Computed values

When H in an interstitial position adjacent to a Nb-for-Zr substitution in monoclinic zirconium oxide (space group P21/c) (charge 0, atom: Nb with 1 H at 1.71 Å and 7 O at 1.96 to 2.31 Å, part of the defect) is calculated with HSE06 ΔSCF on r²SCAN geometries (remark: such values missed their lab check, which had only other elements), the ΔEB(Nb 3d) relative to Nb_Zr (q = +1) is -1.34 eV.

When Mg on Ti's site next to Nb on Ti's site in tetragonal SrTiO3 (space group I4/mcm) (charge -1, atom: Nb with 6 O at 1.90 to 2.01 Å, part of the defect) is calculated with PBEsol ΔSCF on r²SCAN geometries (remark: such values missed their lab check, which had only other elements), the ΔEB(Nb 3d) relative to Nb_Ti (q = +1) is -0.07 eV.

When Nb on Hf's site next to interstitial F in monoclinic HfO2 (space group P21/c) (charge 0, atom: Nb with 7 O at 1.90 to 2.26 Å, part of the defect) is calculated with PBEsol ΔSCF on r²SCAN geometries (remark: such values missed their lab check, which had only other elements), the ΔEB(Nb 3d) relative to Nb_Hf (q = +1) is -0.30 eV.